First-principles data

According to PBE, Ni₅Al₃Si₂ (nickel aluminum silicide) (P4/mmm) has a shear modulus of elasticity of 62.8 GPa and an E-modulus of 168 GPa.

At the r2SCAN level, the Mn-Ni-In compound MnNi₄In (P4/mmm) shows a formation enthalpy of -0.10 eV per atom.

At the the Bethe-Salpeter equation (on r2SCAN's bands) level, Lu2ZnHfO6 (Cmc21) shows a Bethe-Salpeter binding energy E_b of the first singlet exciton of 0.348 eV, an energy of the first bright exciton relative to the lowest singlet exciton of 0.000 meV and an energy of the first non-dark singlet exciton relative to the lowest singlet of 0.000 meV.

According to PBE, InPO₄·H₂O (P1̄) has a magnetization M of 0.00 μB per atom.

According to r2SCAN+U, LiFeO₅S (Pnma) (element: Li) has an average binding energy of the Li atoms of 5.00 eV per atom, an average potential vs. Li metal for complete Li removal of 5.00 V, a ΔV/V_0 on Li insertion (V_0 = volume of the Li-free host) of 6.8 %, a ΔE vs. competing phases (all Li extracted) of 173 meV atom⁻¹ and a V_avg for complete Li removal of 5.00 V.

According to r2SCAN, YRh₂GaB (yttrium rhodium gallium boride) (Cmcm) has a mean atomic volume of 16.1 Å3/atom.

According to r2SCAN, the U-Ga-Al compound UGa₂Al (P4/mmm) has a mass density of 8.68 g/cm^3, a formation energy with respect to competing phases of 1 meV atom⁻¹, an atomisation energy per atom of 4.04 eV per atom and an electronic DOS g(E_F) of 0.43 per eV per atom.

According to r2SCAN, Mn₆RhIrN (manganese rhodium iridium nitride) (Pmmm) (remark: the magnetic order is undecided) has a magnetization M of 0.00 μB per atom.

At the r2SCAN level, the Ta-Mn-Be compound TaMnBe (Amm2) shows a largest atomic magnetic moment of 2.85 μB, a magnetization of 0.00 T and a magnitude of the spin polarization at the Fermi level of 0.0 %.

According to HSE06+D3, Nb4O5I10 (C2) has a mean atomic volume of 28.9 Å3/atom.

At the an optimally tuned hybrid (PBE-based, with a spin-orbit correction) level, orthorhombic BaBr2 (Pnma) shows a calculated difference between the minimum direct gap and the fundamental gap with the optimally tuned hybrid functional of 0.00 eV.

According to PBE0, B1 RbF has a calculated min. direct gap of 8.41 eV and a mass density of 3.77 g/cm^3. Experiment gives it a band gap of 10.3 eV (rock salt, mostly low-temperature values) and a density of 3.844 g/cm³ (NaCl structure, 298 K, X-ray density, X-ray diffraction).

At the r2SCAN+rVV10 level, CaICl (R-3m) shows a calculated bandgap energy of 4.37 eV.

At the LDA level, KLaCu2Sb2 (P-3m1) shows a magnetization M of 0.00 μB per atom.

At the r2SCAN+U+rVV10 level, Cs₂MnPdCl₆ (cesium manganese palladium chloride) (Cmcm) shows a largest atomic magnetic moment of 4.41 μB, a magnetization of 0.00 T and an E(lowest non-FM order) − E(FM) of -80 meV per magnetic atom.

According to r2SCAN, CrCm₆O₁₂ (R3̄) has a mean atomic volume of 14.1 Å3/atom.